Simulation summary

We ran transition-state theory on HSE06-D3(BJ)//r2SCAN+rVV10 on the reaction O-H* + Hf(NMe2)4 → O-Hf(NMe2)3* + HNMe2 (Hf(NMe2)4 = tetrakis(dimethylamido)hafnium) at a full inhibitor layer of 1-octanethiol (bound by OctSH + OH* → C8H17S* + H2O; 4.2 per nm²) on OH-terminated amorphous HfO2 (6.7 OH nm⁻²) (cell footprint 1.19 nm², gas pressure set to 10 Pa) (remark: not checked against measurements; from a constrained structure, not a true saddle; one patch of a glass that a learned potential made; with estimated vibrations) and found that its log10 of the first-order rate constant for reaction of the adsorbed species, in s⁻¹, at 250 °C is -36.8.

When the reaction GeCl4 → GeCl3* + Cl* on H/Si0.5Ge0.5(100)-(2×1) (two H per dimer, one on each atom) (cell footprint 1.22 nm², gas pressure set to 10 Pa) is calculated with transition-state theory on r2SCAN+rVV10 (remark: this method missed its lab check on sticking probabilities; one random arrangement of the alloy; other bonds change too; with estimated vibrations), the base-10 logarithm of the Arrhenius A factor for reaction from the adsorbed precursor state in s⁻¹ at 250 °C is 12.4 and the log10 of the first-order rate constant for reaction of the adsorbed species, in s⁻¹, at 250 °C is -2.6.

When (cyclopentadienyl)indium adsorbed on a full inhibitor layer of butanethiol (bound by BuSH → C4H9S* + ½ H2; 5.9 per nm²), less one molecule per cell, on bare (110) face of molybdenum (supercell area of 1.54 nm²) is calculated with r2SCAN+rVV10 (remark: not checked against measurements), the adsorption energy of the intact molecule, negative when bound is -0.32 eV.

We ran transition-state theory on r2SCAN+rVV10 on the reaction MoO2Br* + H2 → MoHO2* + HBr on amorphous Ta2O5 with an OH density of 4.7 per nm², holding the product of O-H* + MoO2Br2 → O-MoO2Br* + HBr (cell footprint 1.27 nm², gas pressure set to 10 Pa) (remark: not checked against measurements; one patch of a glass that a learned potential made; the precursor's own reaction is doubtful; the slab has a lower form) and found that its lg(k_rev/s⁻¹), T = 250 °C is 10.0, its Ea,des of the gaseous product at 250 °C (Arrhenius) is 0.29 eV, its log₁₀ of the Arrhenius prefactor for desorption of the gaseous reaction product, in s⁻¹, at 250 °C is 14.8, its base-10 logarithm of the product desorption rate constant in s⁻¹ at 250 °C is 12.0 and its log10 of the reaction probability per impingement at T = 250 °C is -16.6.

We ran r2SCAN+rVV10 on the reaction Ru(tmm)(CO)3 → Ru(tmm)(CO)2* + CO* (Ru(tmm)(CO)3 = tricarbonyl(trimethylenemethane)ruthenium) on Ru(0001)-(1×1)-H with H in fcc sites (supercell area of 1.01 nm²) (remark: not checked against measurements) and found that its reaction energy from the separated reactants to the adsorbed products is -0.35 eV.

We ran rev-vdW-DF2//r2SCAN+rVV10 on the reaction [C6H5N]H* + MoO2(acac)2 → [C6H5N]MoO2(acac)* + Hacac (MoO2(acac)2 = bis(acetylacetonato)dioxomolybdenum) at a full inhibitor layer of aniline (bound by aniline + OH* → C6H6N* + H2O; 4.5 per nm²) on OH-terminated amorphous Al2O3 (7.2 OH nm⁻²) (supercell area of 1.11 nm²) (remark: not checked against measurements; from a constrained structure, not a true saddle; one patch of a glass that a learned potential made; the slab has a lower form) and found that its transition-state energy relative to the separated reactants is 4.10 eV.

When MoO2Cl2 adsorbed on a full inhibitor layer of benzaldehyde (bound by benzaldehyde → benzaldehyde*; 2.2 per nm²) on bare TiN(100) (1.78 nm² cell) is calculated with transition-state theory on rev-vdW-DF2//r2SCAN+rVV10 (remark: not checked against measurements; its electronic state is in doubt; with estimated vibrations), the Arrhenius desorption activation energy of the intact molecule at 400 °C is 1.32 eV, the log10(k_des/s⁻¹) for molecular desorption at 250 °C is 6.4, the log10(k_des/s⁻¹) for molecular desorption at 400 °C is 9.2 and the log10(k_des/s⁻¹) for molecular desorption at 550 °C is 11.0.

We ran transition-state theory on rev-vdW-DF2//r2SCAN+rVV10 on the reaction [C2H5O]* + MoCl5 → Cl* + [C2H5O]MoCl4 at a full inhibitor layer of ethanol (bound by EtOH + OH* → C2H5O* + H2O; 4.5 per nm²), less one molecule per cell, on hydroxylated monoclinic ZrO2 (-111) surface with a bridging OH density of 4.5 nm⁻² (cell footprint 1.33 nm², gas pressure set to 10 Pa) (remark: not checked against measurements; in the adsorbed product the ligand only bridges to the surface; with estimated vibrations) and found that its Ea,des of the gaseous product at 400 °C (Arrhenius) is 0.93 eV and its base-10 logarithm of the product desorption rate constant in s⁻¹ at 400 °C is 12.3.

We ran HSE06-D3(BJ)//r2SCAN+rVV10 on the reaction Ru(PhEt)(Et-chd) → Ru(PhEt)* + Et-chd (with further changes of bonds; Ru(PhEt)(Et-chd) = (1-ethyl-1,4-cyclohexadiene)(ethylbenzene)ruthenium) on (0001)-oriented 4H-SiC whose topmost Si atoms each carry one OH (supercell area of 0.98 nm²) (remark: r2SCAN+rVV10 missed its lab check on barriers; a lower path may exist; from a constrained structure, not a true saddle; on the hexagonally stacked one of this polytype's two terraces) and found that its transition-state energy relative to the separated reactants is 1.82 eV.

When the reaction HfCl4 → HfCl3* + Cl* at a full inhibitor layer of CF3C2H4SH (bound by CF3C2H4SH → C3H4SF3* + ½ H2; 6.1 per nm²), less one molecule per cell, on bare Cu(111) (1.48 nm² cell, gas at 10 Pa) is calculated with transition-state theory on rev-vdW-DF2//r2SCAN+rVV10 (remark: not checked against measurements; the inhibitors move aside, over an unknown barrier; the product can fall back, so it assumes a further step that takes 1 s; the reference layer relaxed to a lower form; the top may be a constrained point on the way into the layer; with estimated vibrations), the log10 of the site-normalised net rate (s⁻¹) at 150 °C, parallel reactions not considered is -27.7, the log10 of the site-normalised net rate (s⁻¹) at 250 °C, parallel reactions not considered is -24.7 and the log10 of the site-normalised net rate (s⁻¹) at 350 °C, parallel reactions not considered is -22.7.

We ran rev-vdW-DF2//r2SCAN+rVV10 on the reaction O-H* + Ru(tmm)(CO)3 → O-Ru(CO)3(tmm·H)* (Ru(tmm)(CO)3 = tricarbonyl(trimethylenemethane)ruthenium) at a full inhibitor layer of phenylphosphonic acid (bound by PhPO3H2 + OH* → PC6H6O3* + H2O; 3.4 per nm²) on OH-terminated amorphous SiO2 (4.1 OH nm⁻²) (supercell area of 1.45 nm²) (remark: not checked against measurements; a surface atom is drawn up, over an unknown barrier; from a constrained structure, not a true saddle; one patch of a glass that a learned potential made; the slab has a lower form) and found that its transition-state energy relative to the separated reactants is 4.65 eV, its reaction barrier from the adsorbed state is 5.15 eV and its transition-state destabilization by the inhibitor (positive if raised), inhibited minus uninhibited surface at their respective best sites is 4.41 eV.

We ran transition-state theory on rev-vdW-DF2//r2SCAN+rVV10 on HfCl4 adsorbed on a full inhibitor layer of trimethoxy(propyl)silane (bound by Si(nPr)(OMe)3 + H* → SiC5H13O2* + CH4O; 2.0 per nm²) on a-WO3 with 4.1 OH/nm² (W native oxide model) (supercell area of 1.46 nm²) (remark: not checked against measurements; one patch of a glass that a learned potential made; with estimated vibrations) and found that its Arrhenius desorption activation energy of the intact molecule at 250 °C is 0.63 eV, its log10(k_des/s⁻¹) for molecular desorption at 150 °C is 10.0, its log10(k_des/s⁻¹) for molecular desorption at 250 °C is 11.5 and its log10(k_des/s⁻¹) for molecular desorption at 350 °C is 12.5.